At the r²SCAN+U level, CoScO₃ perovskite shows a G-modulus of 120 GPa, a Young's modulus E of 308 GPa, a Poisson ratio of 0.28, a calculated density of 5.45 g/cm³, a bulk modulus −V(∂P/∂V) of 234 GPa and a Ranganathan–Ostoja-Starzewski anisotropy index of 0.31.
At the DFT-r2SCAN level, W₂MoNiB₃ (Cmcm, orthorhombic) shows a G-modulus of 213 GPa, a Young's modulus E of 529 GPa, a Poisson ratio of 0.24, a calculated density of 12.8 g/cm³, a bulk modulus −V(∂P/∂V) of 342 GPa and a Ranganathan–Ostoja-Starzewski anisotropy index of 0.11.
According to DFT-r2SCAN, Ca3Ga4Ge2 (C2/m) has a G-modulus of 42.5 GPa, a Young's modulus E of 101 GPa, a Poisson ratio of 0.19, a calculated density of 4.47 g/cm³, a bulk modulus −V(∂P/∂V) of 51.3 GPa and a Ranganathan–Ostoja-Starzewski anisotropy index of 0.59.
At the r²SCAN+rVV10 level, Ba₂ZrSe₂S₂ (I4/mmm, tetragonal) shows a G-modulus of 30.4 GPa, a Young's modulus E of 77.8 GPa, a Poisson ratio of 0.28, a calculated density of 4.82 g/cm³, a bulk modulus −V(∂P/∂V) of 58.3 GPa and a Ranganathan–Ostoja-Starzewski anisotropy index of 0.74.
According to r²SCAN+U, Ba₃Cr₂O₇ (P1̄, triclinic) has a G-modulus of 54.2 GPa, a Young's modulus E of 137 GPa, a Poisson ratio of 0.27, a calculated density of 6.30 g/cm³, a bulk modulus −V(∂P/∂V) of 95.9 GPa and a Ranganathan–Ostoja-Starzewski anisotropy index of 0.62.
At the DFT-r2SCAN level, Ta₂VMn (P4/mmm, tetragonal) shows a G-modulus of 94.1 GPa, a Young's modulus E of 240 GPa, a Poisson ratio of 0.28, a calculated density of 12.9 g/cm³, a bulk modulus −V(∂P/∂V) of 177 GPa and a Ranganathan–Ostoja-Starzewski anisotropy index of 0.14.
At the DFT-r2SCAN level, TaMnRuSi (F4̄3m, cubic) shows a G-modulus of 135 GPa, a Young's modulus E of 348 GPa, a Poisson ratio of 0.29, a calculated density of 11.4 g/cm³, a bulk modulus −V(∂P/∂V) of 274 GPa and a Ranganathan–Ostoja-Starzewski anisotropy index of 0.04.
At the DFT-r2SCAN level, YRuAsO (P4/nmm, tetragonal) shows a G-modulus of 51.5 GPa, a Young's modulus E of 134 GPa, a Poisson ratio of 0.30, a calculated density of 7.14 g/cm³, a bulk modulus −V(∂P/∂V) of 109 GPa and a Ranganathan–Ostoja-Starzewski anisotropy index of 1.0.
At the DFT-r2SCAN level, YCo₃Cu₂ (P6/mmm, hexagonal) shows a G-modulus of 56.0 GPa, a Young's modulus E of 146 GPa, a Poisson ratio of 0.31, a calculated density of 7.72 g/cm³, a bulk modulus −V(∂P/∂V) of 127 GPa and a Ranganathan–Ostoja-Starzewski anisotropy index of 0.07.
At the r²SCAN+rVV10 level, C₆H₁₂CaO₁₄P₂ (P1̄, triclinic) shows a G-modulus of 12.3 GPa, a Young's modulus E of 30.8 GPa, a Poisson ratio of 0.25, a calculated density of 2.02 g/cm³, a bulk modulus −V(∂P/∂V) of 17.8 GPa and a Ranganathan–Ostoja-Starzewski anisotropy index of 3.1.
At the DFT-r2SCAN level, ordered Ba₁.₅Sr₃.₅Ga₂ (C2/m, monoclinic) shows a G-modulus of 6.8 GPa, a Young's modulus E of 18.1 GPa, a Poisson ratio of 0.34, a calculated density of 3.76 g/cm³, a bulk modulus −V(∂P/∂V) of 18.1 GPa and a Ranganathan–Ostoja-Starzewski anisotropy index of 1.8.
At the DFT-r2SCAN level, Ca₂FeIr₄Si₃ (P4̄m2, tetragonal) shows a G-modulus of 69.3 GPa, a Young's modulus E of 182 GPa, a Poisson ratio of 0.31, a calculated density of 9.79 g/cm³, a bulk modulus −V(∂P/∂V) of 164 GPa and a Ranganathan–Ostoja-Starzewski anisotropy index of 0.11.
At the DFT-r2SCAN level, ordered Hf₀.₅Zr₀.₅TaSn (I4mm, tetragonal) shows a G-modulus of 43.2 GPa, a Young's modulus E of 118 GPa, a Poisson ratio of 0.36, a calculated density of 11.5 g/cm³, a bulk modulus −V(∂P/∂V) of 139 GPa and a Ranganathan–Ostoja-Starzewski anisotropy index of 7.8.
At the DFT-r2SCAN level, La₆CrO₁₂ (R3̄, rhombohedral) shows a G-modulus of 49.4 GPa, a Young's modulus E of 131 GPa, a Poisson ratio of 0.33, a calculated density of 6.02 g/cm³, a bulk modulus −V(∂P/∂V) of 128 GPa and a Ranganathan–Ostoja-Starzewski anisotropy index of 0.05.
At the r²SCAN+rVV10 level, KMgRhCl₆ (P312, trigonal) shows a G-modulus of 11.3 GPa, a Young's modulus E of 29.3 GPa, a Poisson ratio of 0.30, a calculated density of 2.71 g/cm³, a bulk modulus −V(∂P/∂V) of 21.5 GPa and a Ranganathan–Ostoja-Starzewski anisotropy index of 1.3.
According to DFT-r2SCAN, Sc₃Mg₈ (R3̄m, rhombohedral) has a G-modulus of 30.8 GPa, a Young's modulus E of 75.6 GPa, a Poisson ratio of 0.22, a calculated density of 2.20 g/cm³, a bulk modulus −V(∂P/∂V) of 45.8 GPa and a Ranganathan–Ostoja-Starzewski anisotropy index of 2.3.